Simulation summary

The (0001) surface plane of Ti5Si3 [P6_3/mcm] (Mn5Si3-type structure, 15.3 Å slab, relaxed in the 1×1 cell, cut between atomic planes 1.28 Å apart, with Ti outermost on one side and Ti and Si on the other, on the side cut with Ti outermost, for the Si atom 1.21 Å below the outermost atom) was studied in r2SCAN (remark: r2SCAN probably overstates the clean faces' magnetism), where its outward relaxation relative to the bulk-terminated position equals 0.07 angstrom, its in-plane displacement from the bulk position equals 0.01 angstrom, its Bader charge equals -1.94 e, its shortest silicon-titanium distance equals 2.565 angstrom and its atomic moment μat equals 0.06 Bohr magnetons. Within r2SCAN, the (101) surface plane of NbAl3 [I4/mmm] (D022, 1×1 relaxed slab of 17.5 Å, cleavage between layers separated by 0.87 Å, both surfaces terminated by Al, values for a single face, Al site lying 0.75 Å under the outermost atom) (remark: r2SCAN probably overstates the clean faces' magnetism) is found to have an outward relaxation relative to the bulk-terminated position of 0.00 angstrom, an in-plane displacement from the bulk position of 0.10 angstrom, a Bader charge of 0.12 e and a closest Al–Al separation of 2.667 angstrom. Within r2SCAN, the (110) surface plane of NiSi [Pnma] (MnP-type structure, axes b < a < c, 16.8 Å slab, relaxed in the 1×1 cell, a corrugated cut whose sides interlock by 0.40 Å, with Si outermost on both sides, for the outermost Si atom) is found to have an outward relaxation relative to the bulk-terminated position of -0.70 angstrom, an in-plane displacement from the bulk position of 1.16 angstrom, a Bader charge of 0.29 e and a shortest silicon-nickel distance of 2.25 angstrom. Within PBEsol, a kink in the {100}-microfaceted close-packed step (A step) on the (111) surface of Al [Fm-3m] (stepped and kinked (9 7 13) surface, not reconstructed, inter-kink distance = 7.1 Å, terrace width = 9.5 Å, at the Al site coordinated by 8 atoms within 3.41 Å) is found to have a z − z_bulk (z along the outward normal of the vicinal surface) of -0.02 angstrom and a mean bond strain with respect to the bulk crystal of -0.3 %. Within r2SCAN, the (10-11) surface plane of MoSi2 [P6_222] (C40 structure, 17.0 Å slab, relaxed in the 1×1 cell, a cut that shares one atomic plane's atoms between the two sides, with Si outermost on both sides, for the Mo atom 1.10 Å below the outermost atom) (remark: r2SCAN probably overstates the clean faces' magnetism; treated as a metal, though r2SCAN gives it a small gap) is found to have an outward relaxation relative to the bulk-terminated position of -0.07 angstrom, an in-plane displacement from the bulk position of 0.08 angstrom, a Bader charge of 0.23 e and a shortest molybdenum-silicon distance of 2.49 angstrom. The (101) surface of TiSi [Pnma] (FeB-type structure, axes b < c < a, 15.8 Å slab, relaxed in the 1×1 cell, cut between atomic planes 0.38 Å apart, with Ti outermost on both sides, for the Si atom 2.31 Å below the outermost atom) was studied in r2SCAN (remark: r2SCAN probably overstates the clean faces' magnetism), where its outward relaxation relative to the bulk-terminated position equals 0.03 angstrom, its in-plane displacement from the bulk position equals 0.21 angstrom, its Bader charge equals -1.64 e and its closest Si–Si separation equals 2.315 angstrom. Within r2SCAN, the (210) surface plane of Mo [Im-3m] (15.5 Å slab model cleaved across an interlayer gap of 0.70 Å, relaxed with (1×1) periodicity, Mo atom nearest the vacuum) (remark: r2SCAN probably overstates the clean faces' magnetism) is found to have an outward relaxation relative to the bulk-terminated position of -0.21 angstrom, an in-plane displacement from the bulk position of 0.12 angstrom, a Bader charge of -0.13 e and a closest Mo–Mo separation of 2.562 angstrom. The (10-14) surface plane of AlN [P6_3mc] (wurtzite, 18.1 Å slab with 1×1 periodicity, relaxed, gap between planes at the cut 0.38 Å, Al termination on both faces, on one face, Al at a depth of 1.05 Å below the outermost atom) was studied in r2SCAN (remark: the clean faces are a reconstruction, which may need heat to form; may depend on the slab's thickness), where its outward relaxation relative to the bulk-terminated position equals -0.18 angstrom, its in-plane displacement from the bulk position equals 0.22 angstrom, its Bader charge equals 2.35 e, its shortest aluminum-nitrogen distance equals 1.782 angstrom and its atomic moment μat equals 0.00 Bohr magnetons.